First-principles data

| compound | theory | remark | result |
|---|---|---|---|
| Ca3WO6(10-1) [P21/c] with a Ta(110) [Im-3m] overlayer | r²SCAN+rVV10 | this method failed a lab check: work of separation | separation work 2.53 J m-2 |
| La2O3(110) [Ia-3] with a Co2AlSi2(11-20) [P-3m1] overlayer | r²SCAN+rVV10 | this method failed a lab check: work of separation | separation work 1.03 J m-2 |
| SrS2(100) [I4/mcm] with a Lu2SiO5(11-1) [C2/c] overlayer | r²SCAN+rVV10 | - | separation work 1.19 J m-2; minimum interfacial distance 2.40 angstrom; interfacial dipole -0.856 eV |
| PrBr3(10-10) [P63/m] with a Pd3S(001) [Cmcm] overlayer | r²SCAN+rVV10 | this method failed a lab check: work of separation | separation work 0.703 J m-2 |
| Ti5Al2C3(0001) [R-3m] with a La(100) [Fm-3m] overlayer | r²SCAN+rVV10 | - | separation work 2.40 J m-2; minimum interfacial distance 2.70 angstrom; CPD -1.97 eV |
| Ga2O3(100) [C2/m] with an Y6WO12(11-20) [R-3] overlayer | r²SCAN+rVV10 | - | separation work 0.871 J m-2; minimum interfacial distance 1.90 angstrom; interfacial dipole -1.43 eV |
| I41md NbAs(101) on Cccm SrGa2Te4(010) | r²SCAN+rVV10 | this method failed a lab check: work of separation | separation work 0.715 J m-2 |
| Si2CN4(100) [Aea2] with a ZrSi2(010) [Cmcm] overlayer | r²SCAN+rVV10 | this method failed a lab check: work of separation | separation work 2.05 J m-2 |
| SrCaSn(100) [Pnma] with a 4H SiC(11-20) overlayer | r²SCAN+rVV10 | - | separation work 1.18 J m-2; minimum interfacial distance 2.44 angstrom; interfacial dipole 2.85 eV |
| Cmcm ZrSi2(001) on P6/mmm LaCu2(0001) | r²SCAN+rVV10 | - | separation work 3.00 J m-2; minimum interfacial distance 2.24 angstrom; CPD 0.123 eV |
| CuGaS2(110) [I-42d] with an AlSb(110) [F-43m] overlayer | r²SCAN+rVV10 | - | separation work 0.606 J m-2; minimum interfacial distance 2.29 angstrom; interfacial dipole -0.451 eV |
| P212121 BeO2H2(001) on P63mc CuI(10-10) | r²SCAN+rVV10 | - | separation work 0.143 J m-2; minimum interfacial distance 2.10 angstrom; interfacial dipole -0.779 eV |
| GaAs(111)A [F-43m] with a BaCl2(001) [Pnma] overlayer, fit 2 | r²SCAN+rVV10 | - | separation work 0.431 J m-2; minimum interfacial distance 2.49 angstrom; interfacial dipole -0.715 eV |
| CdS(0001)A [P63mc] with a MgI2(0001) [P-3m1] overlayer | r²SCAN+rVV10 | - | separation work 0.282 J m-2; minimum interfacial distance 3.36 angstrom; interfacial dipole -0.595 eV |
| Te(10-10) [P3121] with a Sr2In2O5(100) [Ima2] overlayer | r²SCAN+rVV10 | - | separation work 1.26 J m-2; minimum interfacial distance 1.95 angstrom; interfacial dipole -0.684 eV |
| F-43m GaAs(110) on R3m BaTiO3(11-20) | r²SCAN+rVV10 | - | separation work 1.15 J m-2; minimum interfacial distance 1.97 angstrom; interfacial dipole 1.70 eV |
| Si(100) [Fd-3m] with a Sb2Te3(0001) [R-3m] overlayer, fit 4 | r²SCAN+rVV10 | - | separation work 0.747 J m-2; minimum interfacial distance 2.61 angstrom; interfacial dipole -0.145 eV |
| Si(110) [Fd-3m] with a KTaO3(100) [Pm-3m] overlayer, fit 2 | r²SCAN+rVV10 | - | separation work 1.13 J m-2; minimum interfacial distance 1.67 angstrom; interfacial dipole -2.95 eV |
| Ru(0001)/LiF(001) stack | r²SCAN+rVV10 | this method failed a lab check: a work of adhesion's change between two substrates | ideal work of separation (W_sep) 0.410 J m-2; W_adh (upper limit 2 × metal surface energy) 0.409 J m-2; Young–Dupré contact angle 151 deg |
| Mo3B2(100) [P4/mbm] with a HfSiS(001) [P4/nmm] overlayer | r²SCAN+rVV10 | - | separation work 1.64 J m-2; minimum interfacial distance 2.13 angstrom; CPD 0.163 eV |
| P4/nmm CaHBr(001) on I-42d CuInS2(110) | r²SCAN+rVV10 | - | separation work 0.254 J m-2; minimum interfacial distance 3.17 angstrom; interfacial dipole -0.412 eV |
| NaCl(100) [Fm-3m] with a HoTl(100) [Pm-3m] overlayer | r²SCAN+rVV10 | this method failed a lab check: work of separation | separation work 0.468 J m-2 |
| R-3 Y6WO12(01-12) on P42/mmc PtS(110) | r²SCAN+rVV10 | - | separation work 1.16 J m-2; minimum interfacial distance 2.00 angstrom; interfacial dipole -1.82 eV |
| TaN(100) [Fm-3m] with a Ni3B(010) [Pnma] overlayer | r²SCAN+rVV10 | - | separation work 3.74 J m-2; minimum interfacial distance 1.97 angstrom; CPD 1.74 eV |
| Fm-3m Cu(100) on Pbcn V2C(111), fit 4 | r²SCAN+rVV10 | - | separation work 3.46 J m-2; minimum interfacial distance 2.06 angstrom; CPD 0.838 eV |
| CaGa2As2(11-20) [R-3m] with a CdS(10-10) [P63mc] overlayer | r²SCAN+rVV10 | - | separation work 0.680 J m-2; minimum interfacial distance 2.37 angstrom; interfacial dipole 0.774 eV |
| WSe2(0001) [P63/mmc] with a Sr4P2O(001) [I4/mmm] overlayer | r²SCAN+rVV10 | - | separation work 0.451 J m-2; minimum interfacial distance 3.17 angstrom; interfacial dipole -0.770 eV |
| Si(110) [Fd-3m] with a RbIO3(11-20) [R3m] overlayer | r²SCAN+rVV10 | - | separation work 2.09 J m-2; minimum interfacial distance 1.61 angstrom; interfacial dipole -0.244 eV |
| Cmce Ga(001) on Fm-3m Ir(110) | r²SCAN+rVV10 | - | separation work 4.33 J m-2; minimum interfacial distance 2.45 angstrom; CPD -0.839 eV |
| R-3m RbTmO2(0001) on P63/mmc MoTe2(0001) | r²SCAN+rVV10 | - | separation work 0.298 J m-2; minimum interfacial distance 3.98 angstrom; interfacial dipole -2.59 eV |
| Ru(0001) [P63/mmc] with a TiGe2(001) [Fddd] overlayer, fit 4 | r²SCAN+rVV10 | - | separation work 4.28 J m-2; minimum interfacial distance 2.43 angstrom; CPD -0.774 eV |
| CuGaS2(110) [I-42d] with a ScNbO4(110) [P2/c] overlayer | r²SCAN+rVV10 | - | separation work 0.975 J m-2; minimum interfacial distance 1.91 angstrom; interfacial dipole -0.900 eV |